DFT results

r2SCAN run on orthorhombic Zn₅MgLa [Pnma, #62] finished: states at the Fermi level per eV per atom of its element (La 5d) = 1.21, states at the Fermi level per eV per atom of its element (La 4f) = 0.11, states at the Fermi level per eV per atom of its element (Zn 3d) = 0.010
r2SCAN run on rhombohedral AgPd₄Sc₃ [R3̄m, #166] finished: states at the Fermi level per eV per atom of its element (Sc 3d) = 0.88, states at the Fermi level per eV per atom of its element (Pd 4d) = 0.18, states at the Fermi level per eV per atom of its element (Ag 4d) = 0.065
r2SCAN run on orthorhombic PtMo₁₂Ge₃ [Pmmm, #47] finished: states at the Fermi level per eV per atom of its element (Mo 4d) = 0.51, states at the Fermi level per eV per atom of its element (Pt 5d) = 0.37, states at the Fermi level per eV per atom of its element (Ge 4s) = 0.008, states at the Fermi level per eV per atom of its element (Ge 4p) = 0.10
r2SCAN run on Pu2C2Br [C2/c] finished: states at the Fermi level per eV per atom of its element (Pu 6d) = 0.17, states at the Fermi level per eV per atom of its element (Pu 5f) = 1.64, states at the Fermi level per eV per atom of its element (C 2p) = 0.10, states at the Fermi level per eV per atom of its element (Br 4p) = 0.021
r2SCAN run on FeCo3 [P21/m] finished: states at the Fermi level per eV per atom of its element (Fe 3d) = 0.44, states at the Fermi level per eV per atom of its element (Co 3d) = 0.74
r2SCAN run on Lu3Ge4 [Cmcm] finished: states at the Fermi level per eV per atom of its element (Lu 5d) = 0.35, states at the Fermi level per eV per atom of its element (Lu 4f) = 0.002, states at the Fermi level per eV per atom of its element (Ge 4s) = 0.018, states at the Fermi level per eV per atom of its element (Ge 4p) = 0.14
r2SCAN run on tetragonal InRh₂CoB [P4/mmm, #123] finished: states at the Fermi level per eV per atom of its element (Co 3d) = 0.80, states at the Fermi level per eV per atom of its element (Rh 4d) = 0.45, states at the Fermi level per eV per atom of its element (In 5s) = 0.020, states at the Fermi level per eV per atom of its element (In 5p) = 0.086, states at the Fermi level per eV per atom of its element (B 2p) = 0.048
r2SCAN run on Mn2Pd3Sb [P-3m1] finished: states at the Fermi level per eV per atom of its element (Mn 3d) = 0.23, states at the Fermi level per eV per atom of its element (Pd 4d) = 0.20, states at the Fermi level per eV per atom of its element (Sb 5s) = 0.092, states at the Fermi level per eV per atom of its element (Sb 5p) = 0.45